Computed values

We ran r2SCAN on Hf2O3 (space group C2/m) and found that its lattice constant a is 5.376 Å, its lattice constant b is 9.167 Å, its lattice constant c is 5.426 Å, its density is 10.46 g/cm³, its mean distance to the nearest neighbour is 2.135 Å and its β of the conventional cell is 105.8 °. When Hg5ZnSe5Te (space group P3) is calculated with PBEsol, the volume is 29 Å³ per atom. When rhombohedral Pb7S2Se2Te3 (space group R-3m) is calculated with optB88-vdW (remark: doubtful), the hole mass (harmonic mean over directions) is 0.141 m_e. When cubic Sn3P4 (space group P-43m) (at the lattice parameters of Ge3P4) is calculated with PBEsol, the density of states within about 0.2 eV of the Fermi level is 0.114 states/eV per atom, the shear modulus (Hill average) is 33.59 GPa, the Young's modulus (Hill average) is 89.49 GPa, the elastic constant C11 is 117.4 GPa, the elastic constant C12 is 74.61 GPa and the elastic constant C44 is 45.45 GPa. When rhombohedral PbCd4Te5 (space group R-3m) is calculated with PBEsol, the energy of formation is -0.3 eV per atom. When RaP2O6 (space group P-31m) (on the lattice of RaAs2O6) is calculated with r2SCAN, the shear modulus (Hill average) is 58.50 GPa, the Young's modulus (Hill average) is 138.1 GPa, the elastic constant C11 is 202.7 GPa, the elastic constant C12 is 37.69 GPa and the elastic constant C13 is 11.52 GPa. When NbZr3SnO10 (space group R3m) is calculated with MACE-MPA-0 (machine-learned potential), the shear modulus (Hill average) is 73.25 GPa, the Young's modulus (Hill average) is 192.2 GPa, the elastic constant C11 is 279.0 GPa, the elastic constant C12 is 96.64 GPa, the elastic constant C13 is 137.8 GPa and the elastic constant C33 is 228.4 GPa. When monoclinic FeGe4S2Te3 (space group Cm) is calculated with PBEsol, the energy of formation is -0.1 eV per atom. We ran r2SCAN+D3(BJ) on triclinic C6H8Br4Hg2N2 (space group P-1) and found that its density is 4.104 g/cm³, its mean distance to the nearest neighbour is 1.516 Å, its lattice constant a is 4.031 Å, its lattice constant b is 8.294 Å, its lattice constant c is 10.35 Å and its mean distance from the Br site to its first shell of neighbours is 2.595 Å. We ran PET-MAD-S 1.6 (machine-learned potential) on cubic RuLa3Mg (space group Pm-3m) ((001) plane strained biaxially by +0.5%) and found that its energy relative to the unstrained cell is 0.222 meV/atom and its mean in-plane stress, positive in tension is 0.209 GPa. We ran BEEF-vdW on orthorhombic Al3CuPtRh (space group Pmm2) and found that its energy of formation is -0.2 eV per atom. When CO2 (space group Cmce) (at 2 GPa) is calculated with optB86b-vdW, the lowest optical phonon at the zone centre (negative if imaginary) is 83.03 cm⁻¹. When tetragonal CuPt12Ti3 (space group P4/mmm) is calculated with r2SCAN, the density is 17.76 g/cm³, the mean distance to the nearest neighbour is 2.726 Å, the lattice constant a is 3.911 Å, the lattice constant c is 15.57 Å and the mean distance from the Ti site to its 12 nearest neighbours is 2.762 Å. When tetragonal Mn2UGe2 (space group I4/mmm) is calculated with PBEsol+SOC, the largest spin moment on one atom is 1.878 μB and the largest orbital moment on one atom, in size is 2.210 μB. We ran vdW-DF2 on monoclinic ordered MoS0.5Se1.5 (space group Cm) (at a pressure of 1 GPa) and found that its volume is 23 Å³ per atom. We ran r2SCAN on chalcopyrite zinc silicon phosphide (space group I-42d) and found that its lattice constant a is 5.374 Å, its lattice constant c is 10.46 Å, its density is 3.418 g/cm³ and its mean distance to the nearest neighbour is 2.280 Å. Experiment gives it a = 5.4, c = 10.441 Å (chalcopyrite, 298 K) and a density of 3.35 g/cm³ (chalcopyrite, pycnometric). We ran revTPSS on tetragonal Cu2RhTi (space group I4/mmm) (uniaxial [100] strain of +3%) and found that its density of states within about 0.2 eV of the Fermi level is 0.432 states/eV per atom and its mean Fermi velocity is 3.719 10⁵ m/s. We ran BEEF-vdW on La2Mn3ZnGe4 (space group P-4m2) (remark: doubtful: it includes the strain energy of another functional's geometry) and found that its energy of formation is -0.4 eV per atom. We ran r2SCAN on chi-Co3W ((0001) plane strained biaxially by -2.4%) (remark: doubtful) and found that its energy relative to the unstrained cell is 28.18 meV/atom and its mean in-plane stress, positive in tension is -17.57 GPa. When Lu3NbO7 (space group Pnma) is calculated with r2SCAN, the bulk modulus is 149 GPa. We ran r2SCAN+rVV10 on monoclinic C12H8AgN5O3 (space group C2) and found that its calculated band gap is 1.9 eV. When Mn5Ni7 (space group Cmmm) is calculated with MACE-MPA-0 (machine-learned potential), the shear modulus (Hill average) is 73.01 GPa, the Young's modulus (Hill average) is 179.5 GPa, the Poisson's ratio (Hill average) is 0.229, the longitudinal speed of sound in a polycrystal is 5.028 km/s, the transverse speed of sound in a polycrystal is 2.979 km/s and the elastic Debye temperature is 434.8 K. When tetragonal La2SbSe (space group P4/mmm) is calculated with r2SCAN, the volume is 32 Å³ per atom. When rhombohedral Cu2Ta2C (space group R-3m) is calculated with SevenNet-l3i5 (machine-learned potential), the elastic constant C44 is 56.14 GPa, the Poisson's ratio (Hill average) is 0.366, the longitudinal speed of sound in a polycrystal is 4.650 km/s, the transverse speed of sound in a polycrystal is 2.138 km/s and the elastic Debye temperature is 298.0 K.